Compound  Case  Method  Remark  Transition level above valence band of amorphous Si3N4 (0/-1) [eV]  Transition level above valence band of amorphous Si3N4 (-1/-3) [eV]
an N dangling bond (backed by two Si) near the interface of SiO2 on Si3N4  5.1 Å into the amorphous Si3N4 from interface 1  TASK  one site in one model; the glass itself may hold the carrier; the same calculation in HSE06 missed its lab check  0.66  3.58